Computed values

PBEsol predicts that Fe5CoPd2Ni2 [P4/mmm] (-2% biaxial strain in the (001) plane) has a magnetic moment per atom of 1.68 μB/atom.

r²SCAN predicts that rhombohedral ordered GeS$_{0.25}$Se$_{0.25}$Te$_{0.5}$ [R3m, rhombohedral] (ordered, space group R3m, 10% unlike pairs) has a volume per atom of 25.0 Å³/atom.